Calculated properties

Compound  Space group  System  Method  Remark  Result
amorphous In-Ga-O with In:Ga = 1:5  -  Ga atom (with a share of the trapped electrons; neighbours O at 1.94, 1.99 and 2.13 Å; nearest metal Ga at 2.92 Å; 1.89 Å from the defect) at an O vacancy (charge 0; the missing O was bonded to 3 Ga; nearest metals Ga at 1.9 Å, Ga at 2.2 Å, Ga at 2.4 Å, Ga at 2.6 Å and Ga at 3.9 Å)  LAK ΔSCF on r2SCAN geometries  not checked against measurements; a learned potential made the glass  gallium 2p core-level binding energy minus its mean value in the film without defects -1.29 eV
amorphous Al2O3 on amorphous InGaZnO4  -  Ga atom (bonded to 3 O at 1.80 to 1.82 Å and 1 S at 2.25 Å; bonded to the added S; 1.0 Å into the amorphous InGaZnO4 from the interface) at an O vacancy with added S (charge 0; 1.6 Å into the amorphous InGaZnO4 from the interface) in a stack  PBEsol ΔSCF on HSE06 geometries  atoms' shifts narrowly missed their lab check; one small model of the interface  Ga 2p core-level shift relative to the same atom in the defect-free structure 0.39 eV; ΔEB^initial(Ga 2p) vs. the same atom without the defect 0.67 eV; core-hole screening contribution to the Ga 2p shift with respect to the same atom in the absence of the defect -0.28 eV
a-InGaZnO (In:Ga:Zn = 3:1:1)  -  metal with a share of the trapped electrons at an O vacancy holding one H (charge -1; with two electrons trapped on metals)  HSE06 ΔSCF on r2SCAN geometries  not checked against measurements; a learned potential made the glass; without the cell's charged background, about 0.2 eV higher per unit of positive charge; most sites may ionize in a larger cell; some sites aren't minima in HSE06; some sites include a lasting rearrangement of the glass; most sites are probably less stable than at charge +1  avg. ΔBE(Ga 2p) (14 Ga sites, vs. mean Ga BE of the defect-free film) -0.48 eV; lowest Ga 2p binding energy shift among 14 Ga sites with respect to the Ga average in the defect-free film -1.00 eV; highest Ga 2p core-level shift among 14 Ga sites, relative to the mean Ga 2p binding energy of the defect-free film 0.13 eV
amorphous Ga-Zn-O with Ga:Zn = 5:1  -  Ga atom (neighbours O at 1.90, 1.92, 2.00 and 2.00 Å; H at 1.61 Å; nearest metal Ga at 2.93 Å; 1.61 Å from the defect) at an O vacancy with one H 2.1 Å away (charge -1; as H on metal; the missing O was bonded to 3 Ga; the metals nearest to the vacant site are Ga at 1.5 Å, Ga at 1.6 Å, Ga at 2.1 Å, Ga at 3.2 Å and Zn at 3.3 Å)  LAK ΔSCF on r2SCAN geometries  not checked against measurements; a learned potential made the glass; metals trap two of the electrons; without the cell's charged background, about 0.2 eV higher per unit of positive charge  gallium 2p core-level binding energy minus its mean value in the film without defects -0.22 eV
a-InGaZnO (In:Ga:Zn = 2:1:1)  -  Ga atom (with a share of the trapped electrons; neighbours O at 1.85, 1.87 and 1.90 Å; nearest metal In at 2.80 Å; 1.52 Å from the defect) at an O vacancy with one H 2.1 Å away (charge -1; as H on metal; the missing O was bonded to 2 In and 1 Ga; the metals nearest to the vacant site are Ga at 1.5 Å, In at 1.7 Å, In at 2.3 Å, Ga at 3.8 Å and In at 3.9 Å)  LAK ΔSCF on r2SCAN geometries  not checked against measurements; a learned potential made the glass; metals trap two of the electrons, and in HSE06 such forms are almost never as stable as charge +1; without the cell's charged background, about 0.2 eV higher per unit of positive charge  gallium 2p core-level binding energy minus its mean value in the film without defects -0.34 eV
a-InGaZnO (In:Ga:Zn = 1:2:1)  -  Ga atom (with a share of the trapped electrons; neighbours O at 1.82, 1.88 and 1.97 Å; nearest metal Ga at 2.44 Å; 1.87 Å from the defect) at an O vacancy (charge 0; the missing O was bonded to 2 Ga and 1 Zn; nearest metals Ga at 1.6 Å, Ga at 1.9 Å, Zn at 2.6 Å, Ga at 3.0 Å and Ga at 3.1 Å)  HSE06 ΔSCF on r2SCAN geometries  not checked against measurements; a learned potential made the glass  gallium 2p core-level binding energy minus its mean value in the film without defects -0.26 eV
amorphous In-Ga-O with In:Ga = 1:2  -  Ga atom (neighbours O at 1.87, 1.92, 2.13 and 2.18 Å; H at 1.55 Å; nearest metal Ga at 2.87 Å; 1.55 Å from the defect) at an O vacancy holding one H (charge +1; as H on metal; the missing O was bonded to 2 In and 1 Ga; nearest metals Ga at 1.9 Å, In at 2.7 Å, Ga at 3.0 Å, Ga at 3.2 Å and In at 3.2 Å)  HSE06 ΔSCF on r2SCAN geometries  not checked against measurements; a learned potential made the glass; without the cell's charged background, about 0.2 eV higher per unit of positive charge  gallium 2p core-level binding energy minus its mean value in the film without defects 0.05 eV
Si3N4/GaN stack with interfaces on the polar GaN faces  -  Ga atom (bonded to 4 N at 1.92 to 1.93 Å; 1.9 Å from the defect's centre; 1.5 Å into the GaN from the interface at the N face (000-1) of GaN) at an N dangling bond (backed by three Ga) (charge 0; spin moment 1 μB; 1.0 Å into the GaN from the interface at the N face (000-1) of GaN) in a stack  HSE06 ΔSCF  atoms' shifts narrowly missed their lab check; one small model of the interface; the mean of any spin-split line  Ga 2p XPS chemical shift relative to the average binding energy inside defect-free GaN 0.28 eV
reduced-density amorphous InGaZnO4 (ρ = 5.24 g cm⁻³)  -  Ga atom (with a share of the trapped electrons; neighbours O at 1.86, 1.88 and 1.89 Å; nearest metal Zn at 2.59 Å; 1.56 Å from the defect) at an O vacancy with one H 2.4 Å away (charge -1; as H on metal; the missing O was bonded to 1 Ga and 2 Zn; the metals nearest to the vacant site are Zn at 1.5 Å, Ga at 1.6 Å, Zn at 1.6 Å, Zn at 3.5 Å and Ga at 3.6 Å)  r2SCAN ΔSCF  not checked against measurements; a learned potential made the glass; metals trap two of the electrons, and in HSE06 such forms are almost never as stable as charge +1; without the cell's charged background, about 0.2 eV higher per unit of positive charge  gallium 2p core-level binding energy minus its mean value in the film without defects -0.92 eV
MgO  Fm-3m  B on Mg's site next to Ga on Mg's site, charge +2, atom: Ga with 6 O at 1.98 to 2.10 Å, part of the defect  r2SCAN ΔSCF  such values missed their lab check, which had only other elements  Ga 2p core-level binding energy shift relative to substitutional Ga on the Mg site in charge state +1 0.05 eV; initial-state Ga 2p binding-energy shift with respect to the Ga_Mg defect with charge +1 0.03 eV; core-hole screening contribution to the Ga 2p binding-energy shift with respect to substitutional Ga_Mg with charge +1 0.02 eV
amorphous Ga-Zn-O with Ga:Zn = 1:2  -  Ga atom (neighbours O at 1.84, 1.86 and 1.87 Å; H at 1.66 Å; nearest metal Zn at 2.71 Å; 1.66 Å from the defect) at an O vacancy holding one H (charge +1; as H on metal; the missing O was bonded to 1 Ga and 2 Zn; nearest metals Ga at 1.7 Å, Zn at 1.9 Å, Zn at 3.3 Å, Zn at 3.3 Å and Ga at 3.3 Å)  r2SCAN ΔSCF  not checked against measurements; a learned potential made the glass; without the cell's charged background, about 0.2 eV higher per unit of positive charge  gallium 2p core-level binding energy minus its mean value in the film without defects 0.65 eV
amorphous Ga-Zn-O with Ga:Zn = 1:1  -  Ga atom (with a share of the trapped electrons; neighbours O at 1.87, 1.90 and 1.93 Å; nearest metal Ga at 2.71 Å; 1.58 Å from the defect) at an O vacancy (charge 0; the missing O was bonded to 2 Ga and 1 Zn; nearest metals Ga at 1.2 Å, Ga at 1.6 Å, Zn at 2.1 Å, Zn at 2.8 Å and Ga at 3.2 Å)  LAK ΔSCF on r2SCAN geometries  not checked against measurements; a learned potential made the glass  gallium 2p core-level binding energy minus its mean value in the film without defects -0.17 eV
a-InGaZnO (In:Ga:Zn = 3:2:1)  -  Ga atom (with a share of the trapped electrons; neighbours O at 1.83, 1.89 and 1.91 Å; nearest metal Ga at 2.44 Å; 1.66 Å from the defect) at an O vacancy (charge 0; the missing O was bonded to 2 In and 2 Ga; nearest metals Ga at 1.7 Å, Ga at 1.8 Å, In at 2.0 Å, In at 2.4 Å and In at 3.5 Å)  LAK ΔSCF on r2SCAN geometries  not checked against measurements; a learned potential made the glass; includes a lasting rearrangement of the glass  gallium 2p core-level binding energy minus its mean value in the film without defects -0.35 eV
amorphous Ga-Zn oxide (Ga:Zn = 2:1)  -  Ga atom (neighbours O at 1.83, 1.85, 1.87 and 1.87 Å; nearest metal Ga at 2.88 Å), defect-free, quenched sample 4  LAK ΔSCF on r2SCAN geometries  not checked against measurements; a learned potential made the glass  gallium 2p core-level binding energy minus its mean value in the film without defects 0.31 eV
zinc-blende GaAs  F-43m, No. 216  As-site vacancy complexed with a Mg atom occupying a Ga lattice site (V_As–Mg_Ga), charge 0, atom: Ga with 3 As at 2.53 to 2.54 Å and 1 Mg at 3.15 Å, 2.0 Å from the defect  HSE06 ΔSCF on r2SCAN geometries  such values missed their lab check, which had only other elements; one k-point can split like atoms by about 0.3 eV  Ga 2p binding energy shift with respect to the pristine bulk -0.24 eV
amorphous In-Ga-Zn oxide (In:Ga:Zn = 2:3:1)  -  Ga atom (neighbours O at 1.86, 1.87 and 1.87 Å; H at 1.64 Å; nearest metal Ga at 3.01 Å; 1.64 Å from the defect) at interstitial H (charge -1; as H on metal; nearest metals Ga at 1.6 Å, In at 1.9 Å, Ga at 2.9 Å, In at 3.3 Å and Ga at 3.4 Å)  LAK ΔSCF on r2SCAN geometries  not checked against measurements; a learned potential made the glass; usually not the lowest form at this charge; includes a lasting rearrangement of the glass; without the cell's charged background, about 0.2 eV higher per unit of positive charge  gallium 2p core-level binding energy minus its mean value in the film without defects 0.10 eV
amorphous In-Ga-O with In:Ga = 1:1  -  Ga atom (neighbours O at 1.86, 1.87 and 1.90 Å; H at 1.61 Å; nearest metal Ga at 3.18 Å; 1.61 Å from the defect) at an O vacancy holding one H (charge +1; as H on metal; the missing O was bonded to 3 In and 1 Ga; nearest metals Ga at 1.9 Å, In at 2.3 Å, In at 2.6 Å, In at 2.7 Å and Ga at 3.6 Å)  LAK ΔSCF on r2SCAN geometries  not checked against measurements; a learned potential made the glass; without the cell's charged background, about 0.2 eV higher per unit of positive charge  gallium 2p core-level binding energy minus its mean value in the film without defects 0.83 eV
a-InGaZnO (In:Ga:Zn = 1:4:1)  -  Ga atom (with a share of the trapped electrons; neighbours O at 1.89, 1.95 and 1.95 Å; nearest metal Ga at 2.59 Å; 1.56 Å from the defect) at an O vacancy (charge 0; the missing O was bonded to 2 Ga and 1 Zn; nearest metals Ga at 1.5 Å, Ga at 1.6 Å, Zn at 2.2 Å, Zn at 3.6 Å and Zn at 3.6 Å)  LAK ΔSCF on r2SCAN geometries  not checked against measurements; a learned potential made the glass  gallium 2p core-level binding energy minus its mean value in the film without defects -0.05 eV
beta-Ga2O3  C2/m  Zr on Ga's site next to interstitial O, charge +1, on the Ga site with 6 O at 1.94 to 2.07 Å and the O site with 3 Ga at 1.84 to 1.94 Å, atom: Ga with 5 O at 1.82 to 2.05 Å, 2.1 Å from the defect  r2SCAN ΔSCF  such values missed their lab check, which had only other elements  Ga 2p core-level shift relative to the same site in the perfect crystal 0.78 eV; Ga 2p core-level shift with respect to the site-averaged pristine bulk value 0.83 eV; initial-state component of the gallium 2p XPS chemical shift, referenced to the same crystallographic site in the defect-free host 0.75 eV; core-hole screening component of the gallium 2p XPS chemical shift vs. the same crystallographic site in the defect-free crystal 0.03 eV
zinc-blende GaP  F-43m  Ti on Ga's site, charge +1, atom: Ga with 4 P at 2.35 to 2.39 Å, 3.9 Å from the defect  PBEsol ΔSCF on r2SCAN geometries  such values missed their lab check, which had only other elements; one k-point can split like atoms by about 0.3 eV  Ga 2p binding energy shift with respect to the pristine bulk 0.29 eV
amorphous In-Ga-O with In:Ga = 2:1  -  Ga atom (with a share of the trapped electrons; neighbours O at 1.83, 1.86 and 1.91 Å; nearest metal In at 2.64 Å; 3.37 Å from the defect) at interstitial H (charge -1; as a hydroxyl; nearest metals In at 2.6 Å, In at 2.8 Å, In at 2.8 Å, In at 2.8 Å and Ga at 2.8 Å)  LAK ΔSCF on r2SCAN geometries  not checked against measurements; a learned potential made the glass; metals trap two of the electrons, and in HSE06 such forms are almost never as stable as charge +1; includes a lasting rearrangement of the glass; without the cell's charged background, about 0.2 eV higher per unit of positive charge  gallium 2p core-level binding energy minus its mean value in the film without defects -0.24 eV
a-InGaZnO (In:Ga:Zn = 1:3:6)  -  Ga atom (neighbours O at 1.86, 1.88, 1.93 and 2.17 Å; H at 1.63 Å; nearest metal Zn at 2.89 Å; 1.63 Å from the defect) at an O vacancy holding one H (charge -1; as H on metal; the missing O was bonded to 1 In, 1 Ga and 2 Zn; nearest metals Zn at 1.6 Å, Zn at 1.8 Å, Ga at 2.2 Å, In at 2.3 Å and Zn at 2.6 Å)  LAK ΔSCF on r2SCAN geometries  not checked against measurements; a learned potential made the glass; it may ionize in a larger cell; metals trap two of the electrons, and in HSE06 such forms are almost never as stable as charge +1; without the cell's charged background, about 0.2 eV higher per unit of positive charge  gallium 2p core-level binding energy minus its mean value in the film without defects -0.31 eV
a-InGaZnO (In:Ga:Zn = 1:3:2)  -  Ga atom (with a share of the trapped electrons; neighbours O at 1.86, 1.87 and 1.92 Å; nearest metal Zn at 2.62 Å; 1.54 Å from the defect) at an O vacancy (charge 0; the missing O was bonded to 2 Ga and 1 Zn; nearest metals Ga at 1.5 Å, Ga at 1.5 Å, Zn at 2.0 Å, Ga at 2.9 Å and Zn at 3.5 Å)  r2SCAN ΔSCF  not checked against measurements; a learned potential made the glass  gallium 2p core-level binding energy minus its mean value in the film without defects 0.07 eV